Computed values

Task: estimate the PET-OMat-S (machine-learned potential) result for the strontium silver aluminum germanide SrAg₂AlGe (space group #44).
Answer: B_0 57 GPa

Task: estimate the DFT-r2SCAN result for VSiO₂ (space group #166).
Answer: near-Fermi-level density of states (DOS, window half-width ≈ 0.2 eV) 0.615 states/eV per atom and Fermi velocity averaged over the Fermi surface 3.881 10⁵ m/s

Task: estimate the DFT-PBEsol result for AlGa2SbO7 (space group Cm).
Answer: average volume per atom 12 Å3/atom

Task: estimate the DFT-r2SCAN result for NbO-type WN (-1% biaxial strain in the (001) plane).
Answer: near-Fermi-level density of states (DOS, window half-width ≈ 0.2 eV) 0.253 states/eV per atom, direction-averaged Drude plasma frequency 5.612 eV, intraband plasma frequency ω_p (E ∥ ab) 5.620 eV, ω_p ∥ c 5.597 eV, ⟨ρλ⟩ (orientational average) 11.61 10⁻¹⁶ Ω m² and basal-plane resistivity scaling figure of merit (ρ_0λ) 11.54 10⁻¹⁶ Ω m²